Calculated properties

crystal & symmetry & system & theory & remark & result \\
\hline
GaAl$_{5}$Se$_{6}$ & - & 2D slab & GGA-PBEsol & doubtful & CBM depth below vacuum 3.80 eV \\
Y2Al3As2 & - & (001) film, about 14 Å thick (on the ordered crystal's own axes), with P for the outermost As & GGA-PBEsol & - & DOS within ~0.2 eV of E$_{F}$ 0.337 states/eV per atom \\
Li2PtF6 & P42/mnm & (001) surface, 18.3 Å film & HSE06@PBE & - & calculated smallest valence-to-conduction band gap at the same k-point 4.616 eV \\
GeBiSbSe$_{4}$ & R3m & 2D slab, layer count 1 & LDA & doubtful & vacuum work function 5.91 eV \\
Si$_{3}$CGe$_{2}$ & I$\bar{4}$m2 & substitutional Sb on the Ge site (Sb$_{\mathrm{Ge}}$), 25% Sb substitution & GGA-PBEsol & - & DOS within ~0.4 eV of E$_{F}$ 0.214 states/eV per atom \\
MoGeSi & I4mm & substitutional Al on the Si site (Al$_{\mathrm{Si}}$), 1/9 substitution & GGA-PBEsol & - & ΔE$_{sub}$ 0.18 eV \\
SnPb$_{4}$Se$_{5}$ & R$\bar{3}$m & (11$\bar{2}$0) surface plane, 6.6 Å slab & LDA & - & ionisation energy 4.40 eV \\
romarchite (tin monoxide) & - & 2D slab, 2 ML & PBE+D3(BJ) & - & cleaving energy 0.58 J/m2 \\
Ni$_{2}$BaPAs & I4mm & - & PET-OMat-S (machine-learned potential) & - & minimum optical phonon frequency ω$_{min}$ at the Γ point (imaginary modes negative) 48.24 1/cm \\
Cd2AsPSe6 & - & neutral Se-on-Cd antisite (site 2 of 2) in a sheet, 30-atom cell, from the pure elements & PET-OMat-S (machine-learned potential) & - & formation energy 2.31 eV \\
SnGa$_{4}$O$_{8}$ & C2/m & - & SevenNet-l3i5 (machine-learned potential) & - & compression modulus 142 GPa \\
MoW$_{2}$S$_{6}$ & Cm & - & rVV10 & - & average layer spacing d$_{avg}$ 6.202 Å \\
Cd$_{2}$CaSb$_{2}$ & P$\bar{3}$m1 & - & GGA-PBEsol & - & calculated occupied-unoccupied gap 0.130 eV \\
In2AlGaP2As2 & Fmm2 & - & PBE0@PBE & - & calculated band gap 2.04 eV \\
RuAlBiTiO$_{6}$ & R3 & - & MACE-MPA-0 (machine-learned potential) & - & elastic tensor component C$_{44}$ 42.75 GPa; highest zone-center phonon frequency of the computed cell 588.2 1/cm; mixing energy relative to TiBiRu$_{2}$O$_{6}$ and TiBiAl$_{2}$O$_{6}$ in the R3 structure -6.185 meV atom⁻¹ \\
tetragonal strontium titanate & I4/mcm & neutral Ti antisite on the Sr site (Ti$_{\mathrm{Sr}}$), relative to the pure elements, supercell of 40 atoms & GGA-PBEsol & - & formation energy 3.93 eV \\
NbRuBa$_{2}$O$_{6}$ & P4/mmm & substitutional N on the O site (N$_{\mathrm{O}}$) (next to 2 Nb), 8.33% N substitution & r²SCAN & doubtful & net spin magnetization integrated over the cell 3.067 μB; highest spin moment of any atom 1.113 μB \\
Pt$_{3}$Co$_{2}$Fe & C2/m & (010) surface plane, 5.7 Å slab & GGA-PBE & - & E$_{surf}$ 2.14 J/m2 \\
In$_{2}$Ni$_{3}$Sb$_{2}$ & C2/m & - & r²SCAN & - & formation energy from the elements -0.17 eV atom⁻¹ \\
RhRu & R$\bar{3}$m & - & PET-OMAD-S (machine-learned potential) & - & volume per atom 13.4 Å³/atom \\
WHfO$_{4}$ & Cmmm & (010) surface plane, 13.9 Å slab & PET-OMat-S (machine-learned potential) & - & E$_{surf}$ 1.08 J/m2 \\
ZrSiC$_{2}$ & P6$_{3}$mc & - & MACE-MPA-0 (machine-learned potential) & - & volume per atom 13.3 Å³/atom \\
WTaO4 & P-421m & (100) surface, 9.9 Å film & r²SCAN & - & ionisation energy 5.03 eV \\
InGaO3 & R-3 & (0001) surface, 18.8 Å film & HSE06@PBE & - & CBM depth below vacuum 4.17 eV \\